* decomposition of adsorbed SiHN(C(CH3)(NCH3))(CH3) to adsorbed Me-amd and SiH on Si-terminated IrSi(011) (lattice parameters b < a < c), Me-amd: N,N'-dimethylacetamidinate: rev-vdW-DF2 (remark: this method missed its lab check; the saddle has no imaginary mode on a rigid slab) intrinsic activation energy of the surface step, from the adsorbed reactant 0.80 eV
* *CH3CH → *CH3C + *H over Ni(111): optB88-vdW//rev-vdW-DF2 (remark: the same calculation in rev-vdW-DF2 missed its lab check) intrinsic activation energy of the surface step, from the adsorbed reactant 0.18 eV
* *CH3CH2CH2CH2 → *CH3CH2CHCH2 + *H over Ru(0001): RPBE//rev-vdW-DF2 intrinsic activation energy of the surface step, from the adsorbed reactant 0.23 eV
* *CH3C(CH2)NH2 → *CH3C(CH)NH2 + *H over Rh(111): rev-vdW-DF2 (remark: this method missed its lab check) intrinsic activation energy of the surface step, from the adsorbed reactant 0.35 eV, transition-state energy relative to the gas-phase reactant -1.54 eV
* reaction CH3C(CH)OH* → CH3C(C)OH* + H* on Ru/Si-terminated CsCl-type RuSi(110): r2SCAN+rVV10//rev-vdW-DF2 (remark: the same calculation in rev-vdW-DF2 missed its lab check) intrinsic activation energy of the surface step, from the adsorbed reactant 0.24 eV
* surface reaction Al(CH3CH(CH2)CH3)Br2(ads) → Al(CH3CH(CH2)CH3)Br(ads) + Br(ads) on Al-terminated γ-TiAl(110): optB88-vdW//rev-vdW-DF2 (remark: the same calculation in rev-vdW-DF2 missed its lab check; the top lies below the separated reactants or products) intrinsic activation energy of the surface step, from the adsorbed reactant 0.10 eV, transition-state energy relative to the gas-phase reactant -1.89 eV
* decomposition of adsorbed Ir(cyclo[C(CH2)CHCHCHCH])(1,5-cyclooctadiene) to adsorbed Ir(1,5-cyclooctadiene) and adsorbed cyclo[C(CH2)CHCHCHCH] on the (211) surface of iridium, cod: 1,5-cyclooctadiene: optB88-vdW//rev-vdW-DF2 (remark: the same calculation in rev-vdW-DF2 missed its lab check) intrinsic activation energy of the surface step, from the adsorbed reactant 0.36 eV
* the reaction TiI* → Ti* + I* on N/Ti-terminated TiN(100): rev-vdW-DF2 (remark: this method missed its lab check; the top lies below the separated reactants or products) intrinsic activation energy of the surface step, from the adsorbed reactant 0.83 eV
* Ti(CH3)2(ads) → Ti(CH2)(CH3)(ads) + H(ads) on TiSi(210) (Si termination, b < c < a setting): optB88-vdW//rev-vdW-DF2 (remark: the same calculation in rev-vdW-DF2 missed its lab check) intrinsic activation energy of the surface step, from the adsorbed reactant 1.08 eV
* ligand-dissociation step W(CH3C(CH2)(CH3)N)* ⟶ W* + CH3C(CH2)(CH3)N* at the W(110) surface: r2SCAN+rVV10//rev-vdW-DF2 (remark: the same calculation in rev-vdW-DF2 missed its lab check; the saddle is mainly another motion than the bond's breaking) intrinsic activation energy of the surface step, from the adsorbed reactant 0.14 eV
* splitting of chemisorbed CNH2 into adsorbed CNH and a hydrogen adatom on Al-terminated Al3Ti(110): rev-vdW-DF2 (remark: this method missed its lab check) intrinsic activation energy of the surface step, from the adsorbed reactant 1.20 eV
* the reaction MoCl5* → MoCl4* + Cl* on Mo(110) precovered with 8.0 Cl per nm², 1.12 nm² cell: r2SCAN+rVV10//rev-vdW-DF2 (remark: the same calculation in rev-vdW-DF2 missed its lab check on clean surfaces' barriers; the layer rearranges into a higher form than its reference, and a lower one may exist; an adsorbed state may be short-lived; the barrier may be too high, as the path starts above the reactants' lowest state; the barrier may be too low, as DFT didn't follow the whole path) intrinsic activation energy of the surface step, from the adsorbed reactant 0.52 eV, reverse activation energy relative to the separately adsorbed products 0.70 eV
* surface reaction Al(CH3CH(CH2)CH3)3F(ads) → Al(CH3CH(CH2)CH3)2F(ads) + CH3CH(CH2)CH3(ads) on aluminum-terminated Al3Ta(110): optB88-vdW//rev-vdW-DF2 (remark: the same calculation in rev-vdW-DF2 missed its lab check; the barrier may be too low, as DFT didn't follow the whole path) intrinsic activation energy of the surface step, from the adsorbed reactant 0.66 eV
* the reaction Ni(CH3N(CH3)CHCH(CH3)O)(dmap)* → Ni(dmap)* + CH3N(CH3)CHCH(CH3)O* on Ni/Si-terminated NiSi(111), dmap: 1-dimethylamino-2-propoxide: rev-vdW-DF2 (remark: this method missed its lab check; the saddle has no imaginary mode on a rigid slab; the barrier may be too low, as DFT didn't follow the whole path) intrinsic activation energy of the surface step, from the adsorbed reactant 0.23 eV
* elementary step Ti(CH3)Cl* + * → Ti(CH3)* + Cl* on C54-TiSi2(111) with Si termination: rev-vdW-DF2 (remark: this method missed its lab check) intrinsic activation energy of the surface step, from the adsorbed reactant 0.76 eV
* splitting of chemisorbed SiI3OCH3 into adsorbed SiI2OCH3 and an iodine adatom on Si-terminated TaSi2(10-12): r2SCAN+rVV10//rev-vdW-DF2 (remark: the same calculation in rev-vdW-DF2 missed its lab check) intrinsic activation energy of the surface step, from the adsorbed reactant 0.31 eV, transition-state energy relative to the gas-phase reactant -0.39 eV
* the reaction CN* → C* + N* on Al/Ni-terminated NiAl(110) precovered with 10.7 O per nm², 0.94 nm² cell: r2SCAN+rVV10//rev-vdW-DF2 (remark: the same calculation in rev-vdW-DF2 missed its lab check on clean surfaces' barriers; the surface itself rearranges) intrinsic activation energy of the surface step, from the adsorbed reactant 2.14 eV, reverse activation energy relative to the separately adsorbed products 2.11 eV, E_TS(covered) − E_TS(clean), both relative to the gas phase 0.29 eV
* elementary step CHC* → CH* + C* on RhAl(110) with mixed Al/Rh termination: RPBE//rev-vdW-DF2 intrinsic activation energy of the surface step, from the adsorbed reactant 2.22 eV
* the reaction TaCp(NH)(CO)* → TaCp(CO)* + NH* on N-terminated ε-TaN(10-11): rev-vdW-DF2 (remark: this method missed its lab check; the saddle has no imaginary mode on a rigid slab; the barrier may be too low, as DFT didn't follow the whole path) intrinsic activation energy of the surface step, from the adsorbed reactant 0.38 eV
* surface reaction SiHN(C(CH3)(NCH3))(CH3)(ads) → SiN(C(CH3)(NCH3))(CH3)(ads) + H(ads) on δ-Ni2Si(100) (Ni termination, b < a < c setting): r2SCAN+rVV10//rev-vdW-DF2 (remark: the same calculation in rev-vdW-DF2 missed its lab check; the surface itself rearranges) intrinsic activation energy of the surface step, from the adsorbed reactant 0.33 eV
* *CHNH2 → *CNH2 + *H over Co(0001): optB88-vdW//rev-vdW-DF2 (remark: the same calculation in rev-vdW-DF2 missed its lab check; the program warned about an electronic state) intrinsic activation energy of the surface step, from the adsorbed reactant 0.13 eV
* decomposition of surface-bound SiI3OH to surface-bound SiI3 and OH on silicon-terminated Mo3Si(110): r2SCAN+rVV10//rev-vdW-DF2 (remark: the same calculation in rev-vdW-DF2 missed its lab check; DFT didn't follow the whole path) intrinsic activation energy of the surface step, from the adsorbed reactant 1.44 eV, transition-state energy relative to the gas-phase reactant -0.84 eV
* splitting of adsorbed CNH into adsorbed CN and one hydrogen adatom on the silicon-terminated (10-11) plane of hexagonal MoSi2: optB88-vdW//rev-vdW-DF2 (remark: the same calculation in rev-vdW-DF2 missed its lab check) intrinsic activation energy of the surface step, from the adsorbed reactant 1.23 eV
* *NCHO → *NCO + *H over Cu(111): optB88-vdW//rev-vdW-DF2 (remark: the same calculation in rev-vdW-DF2 missed its lab check) intrinsic activation energy of the surface step, from the adsorbed reactant 1.04 eV
* SiF3CH3* → CH3* + SiF3* on Si-terminated tetragonal WSi2(112): r2SCAN+rVV10//rev-vdW-DF2 (remark: the same calculation in rev-vdW-DF2 missed its lab check) intrinsic activation energy of the surface step, from the adsorbed reactant 1.56 eV, transition-state energy relative to the gas-phase reactant 1.22 eV
* reaction Al(acac)I* → AlI* + acac* on Al-terminated θ-CuAl2(001), acac: acetylacetonate: optB88-vdW//rev-vdW-DF2 (remark: the same calculation in rev-vdW-DF2 missed its lab check; the surface itself rearranges) intrinsic activation energy of the surface step, from the adsorbed reactant 1.08 eV
* elementary step Mo(NH3)Cl3* → Mo(HCl)(NH2)Cl2* on β-Mo2N(001) with Mo/N termination: r2SCAN+rVV10//rev-vdW-DF2 (remark: the same calculation in rev-vdW-DF2 missed its lab check; the surface itself rearranges; the barrier may be far too high, as the path may not begin at the reactant's lowest pose; only an estimate, as no saddle converged) intrinsic activation energy of the surface step, from the adsorbed reactant 1.70 eV